Simulation summary

## the gas-phase protolysis NiH(tmeda)Cl + H2 → NiH2(tmeda) + HCl, tmeda: tetramethylethylenediamine
ωB97X-D3(BJ) results
H–H distance of the second reactant's reacting bond: 0.76 Å
order of the reacting hydrogen-hydrogen bond in the second reactant from Mayer analysis: 1.00